crystal & symmetry & system & theory & remark & result \\
\hline
aminated monoclinic HfO2(001) bearing 3.8 μ-NH2 and 3.8 μ-OH per nm² & - & band of the O-H stretch of hydrogen-bonded OH bonded to two Hf (the lower in wavenumber of 2 such; one mode per cell) at the reacting site after the step N-H* + HfCl4 → N-HfCl3* + HCl, computational cell 1.1 nm² in area & DFT-PBEsol & not checked against measurements; the product may have lower forms & IR intensity per cell with the field normal to the surface 1.4 km/mol \\
Si2N2O (disilicon dinitride oxide) & Cmc21, #36 & Cu-for-Si substitution (Cu_Si), total magnetic moment 1 μB for q = -2 and 0 μB for q = -3 & HISS & - & configuration coordinate displacement ΔQ for the -2/-3 transition 1.89 amu^½ Å; maximum atomic displacement between charge states -2 and -3 0.21 Å \\
Ru(Me-amd)2(CO)2 adsorbed on Ru(0001) precovered with 13.2 Al per nm² & - & 1.59 nm² cell, Me-amd: N,N'-dimethylacetamidinate & r²SCAN+rVV10//rev-vdW-DF2 & the same calculation in rev-vdW-DF2 missed its lab check on clean surfaces; the search may have missed a lower arrangement of the layer; the clean surface was searched harder than the layer; it binds differently on the clean surface & weakening of adsorption relative to the clean surface (positive if weaker) 3.22 eV \\
α-cristobalite SiO2(101) surface with 4.9 single silanol groups per nm² & - & loss peak (mostly the O-H stretch of weakly hydrogen-bonded OH bonded to Si; the higher in wavenumber of 2 such) in the infrared difference spectrum (after less before, reacting groups only, field normal to the surface, 20 cm-1 line width) of the step O-H* + HfI4 → O-HfI3* + HI, computational cell 1.6 nm² in area & r²SCAN+rVV10 & such values missed their lab check in r2SCAN+rVV10; the product may have lower forms & harm. freq. 3771 1/cm \\
clean molybdenum (110) surface & - & ordered monolayer of the thiol C6HF5S (R-SH → RS* + ½ H2, R = pentafluorophenyl), 1-molecule cell, 2.86 molecules/nm² & rev-vdW-DF2 & a packing with broken molecules is lower, so the layer may not last & average number of bonds formed with the substrate 3 per molecule; mean molecule–substrate sulfur–molybdenum bond distance 2.49 Å \\
clean Si(001)-2×1 & - & reaction SiH2Cl2(g) → SiHCl2* + H* (dissociative adsorption) at the two atoms of one dimer (bare Si and bare Si), 2.36 nm² cell & RPBE//r²SCAN+rVV10 & r2SCAN+rVV10 missed its lab check on barriers & Ea (relative to the adsorbed state) 0.08 eV \\
bare 4H-SiC(11-20) & - & etch step SF6(g) → 4 F (each on 1 Si) + SF2 (on 1 C) (SF6 breaking its S-F bond), periodic surface cell, 1.07 nm² in area & r²SCAN+rVV10 & not checked against measurements; its electronic state is in doubt & reaction energy referenced to the separated reactants -10.22 eV \\
the gas-phase ligand exchange ZnCl2 + SiH(CH3)3 → ZnHCl + SiCl(CH3)3 & - & - & r²SCAN-D4//ωB97X-D3(BJ) & not checked against measurements & activation enthalpy at 298 K relative to the separated reactants on the singlet surface 64.3 kJ mol⁻¹ \\